ωB97M-V//ωB97X-D3(BJ) run on dissociative ionization of gaseous BCl2(NH3) to BCl2⁺ + NH3 + 2e⁻ by electron impact (remark: not checked against measurements) finished: Eth (thermochemical, 0 K) = 8.27 eV
CCSD(T)//ωB97X-D3(BJ) run on Cl⁻ + Ti(NH2)⁺ ion-pair channel of gas-phase TiCl(NH2) under electron impact (remark: not checked against measurements) finished: Eth (thermochemical, 0 K) = 7.94 eV
B2GP-PLYP-D3(BJ)//ωB97X-D3(BJ) run on gas-phase dissociative ionization e⁻ + Mg(NMe2) → Mg + NMe2⁺ + 2 e⁻ (remark: not checked against measurements; a ground state's spin is unsure; the ion is taken intact, though it has a lower isomer) finished: Eth (thermochemical, 0 K) = 10.12 eV
B2GP-PLYP-D3(BJ)//ωB97X-D3(BJ) run on the gas-phase dissociative electron attachment e⁻ + ZrF2Cl2 → ZrF2Cl⁻ + Cl (remark: not checked against measurements) finished: Eth (thermochemical, 0 K) = 3.89 eV
PBE0-D3(BJ)//ωB97X-D3(BJ) run on gas-phase dissociative ionization e⁻ + AlMe(OAc) → AlMe + OAc⁺ (rearranged) + 2 e⁻ (remark: not checked against measurements) finished: Eth (thermochemical, 0 K) = 12.02 eV
B2GP-PLYP-D3(BJ)//ωB97X-D3(BJ) run on the gas-phase dissociative ionization e⁻ + TiF2(OH) → TiF(OH)⁺ + F + 2 e⁻ (remark: not checked against measurements) finished: Eth (thermochemical, 0 K) = 13.63 eV
CCSD(T)//ωB97X-D3(BJ) run on the gas-phase dissociative electron attachment e⁻ + MoOCl3 → MoOCl2 + Cl⁻ (remark: not checked against measurements; some of this molecule's thresholds have a large triples correction) finished: Eth (thermochemical, 0 K) = -0.24 eV
B2GP-PLYP-D3(BJ)//ωB97X-D3(BJ) run on gas-phase dissociative electron attachment e⁻ + InMe(iPr) → In(iPr)⁻ + CH3 (remark: not checked against measurements) finished: Eth (thermochemical, 0 K) = 0.83 eV
PBE0-D3(BJ)//ωB97X-D3(BJ) run on gas-phase dissociative ionization e⁻ + In(C5Me5)Me → In(C5Me5) + CH3⁺ + 2 e⁻ (remark: not checked against measurements) finished: Eth (thermochemical, 0 K) = 10.33 eV
PBE0-D3(BJ)//ωB97X-D3(BJ) run on the gas-phase dissociative electron attachment e⁻ + Mo(NH3) → Mo⁻ + NH3 (remark: not checked against measurements; a ground state's spin is unsure) finished: Eth (thermochemical, 0 K) = -0.11 eV
PBE0-D3(BJ)//ωB97X-D3(BJ) run on gas-phase dissociative ionization e⁻ + SiMe2I2 → SiMeI2 + CH3⁺ + 2 e⁻ (remark: not checked against measurements) finished: Eth (thermochemical, 0 K) = 13.62 eV
PBE0-D3(BJ)//ωB97X-D3(BJ) run on the gas-phase dissociative electron attachment e⁻ + ZnMe(O2CH) → ZnMe + O2CH⁻ (remark: not checked against measurements) finished: Eth (thermochemical, 0 K) = 1.08 eV